Computed values

Formula, Space group, Case, Method, Remark, Result, measured
Ga2AlN2As, P3m1, uniaxially strained by +3.6% along [11-20], DFT (LDA), -, calculated electronic band gap 0.0 eV, -
ordered In0.5Ga0.5S, Pmn2_1, -, DFT (r2SCAN), doubtful: it relaxed to a cell whose proportions differ from the given one's by over 8%, volume per atom 23 Å³ per atom, -
LiTaO3, P4/mbm, -, DFT (r2SCAN), -, relative energy vs. the R3c polymorph 103.8 meV/atom, -
CoPd, Cmmm, uniaxially strained by +2% along [001], DFT (PBEsol), -, volume per atom 13 Å³ per atom, -
cubic SrCl2, -, initial structure: Pbcn, DFT (PBE), doubtful: it includes the strain energy of another functional's geometry, ΔE_f -2.5 eV atom⁻¹, "formation enthalpy = -828.9 kJ/mol (cubic, 298 K)"
RhNi2Cu, Cmmm, -, DFT (PBEsol), doubtful, spin polarization ratio near the Fermi energy -14.87 %, -
TaNbN, P3m1, uniaxially strained by +1% along [0001], DFT (PBE), -, volume per atom 14 Å³ per atom, -
ScGaN2, P3m1, -, DFT (r2SCAN), -, hole conductivity effective mass (directional harmonic mean) 0.728 m0, -
Co2Ag, I4/mmm, -, DFT (PBEsol), -, calculated electronic band gap 0.0 eV, -
ordered Ta0.5Nb0.5Al5, P312, -, rev-vdW-DF2, doubtful, electronic density of states near the Fermi level (within about 0.4 eV) 0.487 states/eV per atom, -
NaAg2Br2I, P3m1, biaxially strained by +2% in the (11-20) plane, DFT (PBEsol), -, cell length a 4.250 Å; unit-cell parameter c 10.18 Å; ρ_calc 5.600 g/cc; mean nearest-neighbour (NN) spacing 2.880 Å; smallest first-neighbour distance of sodium 2.941 Å; first-shell Na bond distance (max.) 3.245 Å, -
chalcopyrite CuAlS2, I-42d, -1% uniaxial strain along [100], revPBE+D3(BJ), -, electron effective mass m* 0.21 m0, "unstrained CuAlS2 (I-42d): electron mass = 0.12 m_e (single crystal, exciton reflectivity analysis)"
cubic perovskite SrNbO3, -, biaxially strained by -0.75% in the (110) plane, DFT (PBE), -, electronic density of states near the Fermi level (within about 0.2 eV) 0.245 states/eV per atom; strain-induced change in total energy 1.505 meV/atom; average in-plane stress (tensile positive) -2.227 GPa, -
Zn2PbP2, P-4m2, -, DFT (PBE), -, calculated electronic band gap 0.0 eV, -
FeSeS, Pmn2_1, biaxially strained by -1.2% in the (100) plane, DFT (PBE), -, calculated electronic band gap 0.7 eV, -
wurtzite InSb, -, "+2.25% shear, axes [1-100] and [11-20]", DFT (PBE), -, calculated electronic band gap 0.0 eV, unstrained InSb (F-43m): band gap = 0.17 eV (298 K)